First-principles data

Q: What does PBE0-D3(BJ)//ωB97X-D3(BJ) give for gaseous AlMe2(SMe) (name: (methanethiolato)dimethylaluminium) (remark: not checked against measurements)?
A: The vertical ionization potential is 8.92 eV, the adiabatic ionization energy is 8.45 eV, the AEA is 0.22 eV and the vertical detachment energy (VDE) of the anion is 1.06 eV.

Q: What does r2SCAN-D4//ωB97X-D3(BJ) give for gaseous AlMe3(CO) (name: carbonyltrimethylaluminium) (remark: not checked against measurements)?
A: The vertical ionization potential is 9.06 eV, the adiabatic ionization energy is 8.35 eV, the AEA is 0.76 eV and the vertical detachment energy (VDE) of the anion is 1.56 eV.

Task: estimate the ωB97M-V//ωB97X-D3(BJ) result for gaseous SiClBr3 (name: tribromochlorosilane).
Answer: vertical ionization potential 10.82 eV and adiabatic ionization energy 10.38 eV

Q: What does PBE0-D3(BJ)//ωB97X-D3(BJ) give for gaseous OsF3 (name: osmium trifluoride) (remark: not checked against measurements)?
A: The vertical ionization potential is 10.31 eV, the adiabatic ionization energy is 9.66 eV, the vertical electron affinity (VEA) is 2.16 eV and the AEA is 2.53 eV.

Task: estimate the CCSD(T)//ωB97X-D3(BJ) result for gaseous InCl(NH3) (name: amminechloroindium) (remark: not checked against measurements).
Answer: vertical ionization potential 8.73 eV, adiabatic ionization energy 8.20 eV, adiabatic EA (anion relaxes to weakly associated fragments) 0.20 eV and vertical detachment energy (VDE) of the anion as a loosely bound fragment complex 0.66 eV

Task: estimate the PBE0-D3(BJ)//ωB97X-D3(BJ) result for gaseous ZrOBr (name: bromooxozirconium) (remark: not checked against measurements).
Answer: vertical ionization potential 7.24 eV, adiabatic ionization energy 7.15 eV, vertical electron affinity (VEA) 1.45 eV, AEA 1.51 eV and vertical detachment energy (VDE) of the anion 1.58 eV

Task: estimate the PBE0-D3(BJ)//ωB97X-D3(BJ) result for gaseous InMe(O2CH) (name: (formato)(methyl)indium) (remark: not checked against measurements).
Answer: vertical ionization potential 7.80 eV, adiabatic ionization energy 6.76 eV, vertical electron affinity (VEA) 1.32 eV, AEA 1.83 eV and vertical detachment energy (VDE) of the anion 2.23 eV

Q: What does PBE0-D3(BJ)//ωB97X-D3(BJ) give for gaseous GeMe3(NC4H8) (name: trimethyl(pyrrolidino)germane) (remark: not checked against measurements)?
A: The vertical ionization potential is 7.58 eV and the adiabatic ionization energy is 6.80 eV.

Task: estimate the B2GP-PLYP-D3(BJ)//ωB97X-D3(BJ) result for gaseous CoS (name: cobalt monosulfide) (remark: not checked against measurements).
Answer: vertical ionization potential 7.84 eV, adiabatic ionization energy 7.84 eV and vertical electron affinity (VEA) 1.66 eV

Q: What does CCSD(T)//ωB97X-D3(BJ) give for gaseous AlMe(NCO) (name: (isocyanato)(methyl)aluminium) (remark: not checked against measurements)?
A: The vertical ionization potential is 7.72 eV, the adiabatic ionization energy is 6.84 eV, the vertical electron affinity (VEA) is 1.26 eV, the AEA is 1.66 eV and the vertical detachment energy (VDE) of the anion is 1.99 eV.

Q: What does B2GP-PLYP-D3(BJ)//ωB97X-D3(BJ) give for gaseous MoFCl5 (name: pentachlorofluoromolybdenum) (remark: not checked against measurements; spin-contaminated)?
A: The vertical ionization potential is 11.21 eV.

Task: estimate the CCSD(T)//ωB97X-D3(BJ) result for gaseous HfMe(OMe) (name: methoxo(methyl)hafnium) (remark: not checked against measurements).
Answer: vertical ionization potential 6.69 eV, adiabatic ionization energy 6.37 eV, vertical electron affinity (VEA) 0.16 eV, AEA 0.27 eV and vertical detachment energy (VDE) of the anion 0.33 eV

Task: estimate the r2SCAN-D4//ωB97X-D3(BJ) result for gaseous SnH3Me (name: trihydrido(methyl)tin) (remark: not checked against measurements).
Answer: vertical ionization potential 10.41 eV and adiabatic ionization energy 9.32 eV

Q: What does r2SCAN-D4//ωB97X-D3(BJ) give for gaseous SbOCl3 (name: trichlorooxoantimony) (remark: not checked against measurements)?
A: The vertical ionization potential is 10.77 eV, the adiabatic ionization energy is 10.17 eV, the vertical electron affinity (VEA) is 1.92 eV, the AEA is 3.21 eV and the vertical detachment energy (VDE) of the anion is 4.16 eV.

Task: estimate the ωB97M-V//ωB97X-D3(BJ) result for gaseous CHFI2 (name: fluorodiiodomethane).
Answer: vertical ionization potential 9.49 eV

Q: What does CCSD(T)//ωB97X-D3(BJ) give for gaseous PH2(OiPr) (name: isopropoxyphosphine) (remark: not checked against measurements)?
A: The vertical ionization potential is 9.77 eV and the adiabatic ionization energy is 8.63 eV.

Task: estimate the ωB97M-V//ωB97X-D3(BJ) result for gaseous imidazole.
Answer: vertical ionization potential 8.97 eV and adiabatic ionization energy 8.67 eV

Task: estimate the PBE0-D3(BJ)//ωB97X-D3(BJ) result for gaseous P(O)H2 (name: dihydridooxophosphorus) (remark: not checked against measurements).
Answer: vertical ionization potential 9.95 eV, adiabatic ionization energy 9.08 eV, vertical electron affinity (VEA) 1.27 eV, AEA 1.74 eV and vertical detachment energy (VDE) of the anion 2.01 eV

Q: What does B2GP-PLYP-D3(BJ)//ωB97X-D3(BJ) give for gaseous SiMeF2 (name: difluoro(methyl)silicon) (remark: not checked against measurements)?
A: The vertical ionization potential is 8.96 eV, the adiabatic ionization energy is 7.64 eV, the vertical electron affinity (VEA) is 0.86 eV and the vertical detachment energy (VDE) of the anion is 2.11 eV.

Q: What does CCSD(T)//ωB97X-D3(BJ) give for gaseous SiMe3(NH2) (name: aminotrimethylsilane) (remark: not checked against measurements)?
A: The vertical ionization potential is 9.38 eV and the adiabatic ionization energy is 8.87 eV.

Q: What does B2GP-PLYP-D3(BJ)//ωB97X-D3(BJ) give for gaseous ZrClBr2 (name: dibromochlorozirconium)?
A: The vertical ionization potential is 7.85 eV.

Task: estimate the r2SCAN-D4//ωB97X-D3(BJ) result for gaseous WBr3 (name: tungsten tribromide) (remark: not checked against measurements).
Answer: vertical ionization potential 7.94 eV, vertical electron affinity (VEA) 1.58 eV, AEA 1.95 eV and vertical detachment energy (VDE) of the anion 2.54 eV

Task: estimate the ωB97M-V//ωB97X-D3(BJ) result for gaseous Si2Me6 (name: hexamethyldisilane) (remark: not checked against measurements).
Answer: vertical ionization potential 8.66 eV and adiabatic ionization energy 7.79 eV

Q: What does r2SCAN-D4//ωB97X-D3(BJ) give for gaseous Ni(CO)3(NCMe) (name: (acetonitrile)tricarbonylnickel) (remark: not checked against measurements; the double hybrid and the other functionals disagree)?
A: The vertical ionization potential is 7.79 eV, the adiabatic ionization energy is 7.57 eV and the adiabatic EA (anion relaxes to weakly associated fragments) is 1.10 eV.

Q: What does B2GP-PLYP-D3(BJ)//ωB97X-D3(BJ) give for gaseous TaI5 (name: tantalum pentaiodide) (remark: not checked against measurements; includes a large, rough spin-orbit shift)?
A: The vertical ionization potential is 8.51 eV.

Q: What does ωB97M-V//ωB97X-D3(BJ) give for gaseous CN (name: cyano radical) (remark: not checked against measurements)?
A: The vertical ionization potential is 14.06 eV, the vertical electron affinity (VEA) is 4.18 eV and the vertical detachment energy (VDE) of the anion is 4.19 eV.

Q: What does B2GP-PLYP-D3(BJ)//ωB97X-D3(BJ) give for gaseous NbI5 (name: niobium pentaiodide) (remark: not checked against measurements; includes a large, rough spin-orbit shift)?
A: The vertical ionization potential is 8.46 eV.

Task: estimate the B2GP-PLYP-D3(BJ)//ωB97X-D3(BJ) result for gaseous SeMe2 (name: dimethylselenium).
Answer: vertical ionization potential 8.27 eV

Task: estimate the ωB97M-V//ωB97X-D3(BJ) result for gaseous CI4 (name: tetraiodomethane).
Answer: vertical ionization potential 9.11 eV

Task: estimate the B2GP-PLYP-D3(BJ)//ωB97X-D3(BJ) result for gaseous SbBr3 (name: antimony tribromide) (remark: not checked against measurements).
Answer: vertical ionization potential 9.86 eV, adiabatic ionization energy 9.67 eV, vertical electron affinity (VEA) 0.61 eV, AEA 2.00 eV and vertical detachment energy (VDE) of the anion 3.57 eV

Task: estimate the B2GP-PLYP-D3(BJ)//ωB97X-D3(BJ) result for gaseous SiCl2(OH)2 (name: dichlorodihydroxysilane) (remark: not checked against measurements).
Answer: vertical ionization potential 11.66 eV, adiabatic ionization energy 10.99 eV, AEA 0.10 eV and vertical detachment energy (VDE) of the anion 2.81 eV

Q: What does r2SCAN-D4//ωB97X-D3(BJ) give for gaseous SnCl3(OAc) (name: (acetato)trichlorotin) (remark: not checked against measurements)?
A: The vertical ionization potential is 10.57 eV, the adiabatic IE with rearrangement upon ionization is 10.06 eV, the vertical electron affinity (VEA) is 0.88 eV, the AEA is 2.36 eV and the vertical detachment energy (VDE) of the anion is 3.60 eV.